DFT results

Within r2SCAN+rVV10, Si/Ce co-substituted Hf0.5Zr0.5O2 (monoclinic, P21/c) with cation fractions of 3.12% and 3.12%, respectively (σ = 0, single SQS configuration, Hf15Zr15SiCeO64) is found to have a mean Born effective charge of Si of 3.89 e, a mean Born effective charge of Hf of 5.18 e, a mean Born effective charge of Zr of 5.25 e, a mean Born effective charge of Ce of 5.43 e and a mean Born effective charge of O of -2.59 e.